Simulation summary

formula	space group	system	functional	remark	result
CaY3Al8	R3m	Ni substituting for Al (site 3 of 4), 1 in 32	DFT (PBEsol)	-	density of states within about 0.4 eV of the Fermi level 0.575 states/eV per atom
WZn6	Fm-3m, #225	-	SCAN+rVV10	doubtful	density of states within about 0.4 eV of the Fermi level 0.471 states/eV per atom
SrPdAu4	P-6m2, #187	neutral Au vacancy (6-fold site), periodic cell with 36 atoms	HISS	doubtful	density of states within about 0.4 eV of the Fermi level 0.187 states/eV per atom
HfMoN2	P312, #149	W at the Mo position (site 1 of 3), 1/9 substitution	hybrid DFT (HSE06)	-	density of states within about 0.4 eV of the Fermi level 0.250 states/eV per atom
Pt2Ni2Cu2Al9	P-3m1, #164	Sn at the Al position (next to 6 Ni), 1/27 substitution	optB88-vdW	-	density of states within about 0.4 eV of the Fermi level 0.213 states/eV per atom
Pt2Al3	P-3m1, #164	Pb at the Al position (11-fold site), 1/27 substitution	DFT (r2SCAN)	-	density of states within about 0.4 eV of the Fermi level 0.173 states/eV per atom
tungsten digermanide	I4/mmm, #139	In at the Ge position, 1/18 substitution	DFT (r2SCAN)	-	density of states within about 0.4 eV of the Fermi level 0.251 states/eV per atom
Zr4Ru7Si6	Im-3m	-	r2SCAN+D3(BJ)	-	density of states within about 0.4 eV of the Fermi level 0.590 states/eV per atom
HfNbTi2O8	Pmm2, #25	neutral O vacancy (site 5 of 8), periodic cell with 24 atoms	hybrid DFT (HSE06)	-	density of states within about 0.4 eV of the Fermi level 0.193 states/eV per atom
Cu3AsS4	I-42m, #121	Au at the As position, 1/4 substitution	DFT (r2SCAN)	-	density of states within about 0.4 eV of the Fermi level 0.376 states/eV per atom
ZrGa2-type TiAl2	-	Sb at the Al position (site 1 of 3), 1/24 substitution	HSE12s	-	density of states within about 0.4 eV of the Fermi level 0.337 states/eV per atom
Ta5W4Ru	P4/mmm, #123	-	HSE12s	-	density of states within about 0.4 eV of the Fermi level 0.480 states/eV per atom
MgScCu2	Fm-3m, #225	Sn at the Mg position, 1/8 substitution	HSE12s	-	density of states within about 0.4 eV of the Fermi level 0.492 states/eV per atom
mercury chromium selenide	I41/amd, #141	Al at the Hg position, 1/4 substitution	DFT (PBEsol)	-	density of states within about 0.4 eV of the Fermi level 0.233 states/eV per atom; spin polarisation near the Fermi level 37.14 %; net spin moment of the cell 24.2 μB; largest spin moment on one atom 2.932 μB
disilicon carbide	Cm, #8	B at the C position (site 1 of 4), 1/12 substitution	HISS	-	density of states within about 0.4 eV of the Fermi level 0.040 states/eV per atom
Pd7Cu3	C2/m, #12	neutral Cu vacancy (next to 2 Cu and 10 Pd), periodic cell with 30 atoms	DFT (r2SCAN)	-	density of states within about 0.4 eV of the Fermi level 1.005 states/eV per atom
LiAgCu16	C2/m, #12	-	OFR2	-	density of states within about 0.4 eV of the Fermi level 0.300 states/eV per atom
VCo3	Pm-3m	-	HSEsol	-	density of states within about 0.4 eV of the Fermi level 0.363 states/eV per atom
MgLaPdSi2	I-4m2, #119	-	BEEF-vdW	-	density of states within about 0.4 eV of the Fermi level 0.280 states/eV per atom
InAlAs2	Amm2, #38	Sn at the In position (8-fold site), 1/12 substitution	HSE03	-	density of states within about 0.4 eV of the Fermi level 0.300 states/eV per atom
fcc iridium	Fm-3m, #225	substitutional Ta, 1/27 substitution	hybrid DFT (HSE06)	-	density of states within about 0.4 eV of the Fermi level 0.621 states/eV per atom
Hf2Ti2SSe7	P3m1, #156	Sc at the Ti position (site 2 of 2), 25% Sc doping	rVV10	doubtful: the average over energy may be far from the value at the Fermi level itself, and can even change the other way	density of states within about 0.4 eV of the Fermi level 0.297 states/eV per atom
BaPdAgZn	R3m, #160	-	DFT (r2SCAN)	-	density of states within about 0.4 eV of the Fermi level 0.378 states/eV per atom
FeNi7	P-6m2, #187	Ag at the Ni position (site 1 of 4), 14.3% Ag doping	SCAN+rVV10	-	density of states within about 0.4 eV of the Fermi level 0.856 states/eV per atom; spin polarisation near the Fermi level -66.55 %; net spin moment of the cell 7.325 μB; largest spin moment on one atom 2.816 μB
C15 TiCr2	-	Rh at the Ti position, 1/8 substitution	DFT (r2SCAN)	-	density of states within about 0.4 eV of the Fermi level 0.806 states/eV per atom
AgCu2Al4	I4mm	Mn substituting for Cu (next to 8 Al and 4 Cu), 1 in 10	r2SCAN+rVV10	-	density of states within about 0.4 eV of the Fermi level 0.361 states/eV per atom; spin polarisation near the Fermi level -4.95 %; net spin moment of the cell 3.461 μB; largest spin moment on one atom 3.270 μB
Pd6ZnBi	P4/mmm, #123	-	DFT (PBEsol)	-	density of states within about 0.4 eV of the Fermi level 0.662 states/eV per atom
Sc8Bi3AsTe4	R-3m, #166	neutral Bi on the Te site (site 1 of 2), periodic cell with 32 atoms	BEEF-vdW	-	density of states within about 0.4 eV of the Fermi level 0.557 states/eV per atom
palladium triphosphide	Im-3, #204	As at the P position, 1/24 substitution	r2SCAN+D3(BJ)-ATM+SOC	-	density of states within about 0.4 eV of the Fermi level 0.379 states/eV per atom
Rh5Sn3	Cmmm, #65	In at the Sn position (8-fold site), 1/12 substitution	DFT (PBEsol)	-	density of states within about 0.4 eV of the Fermi level 0.584 states/eV per atom
Hf2Zr6AsP7	Fmm2, #42	near configuration	optB88-vdW	-	density of states within about 0.4 eV of the Fermi level 0.448 states/eV per atom
CaTi2IrO8	Cmmm, #65	-	DFT (r2SCAN)	-	density of states within about 0.4 eV of the Fermi level 0.407 states/eV per atom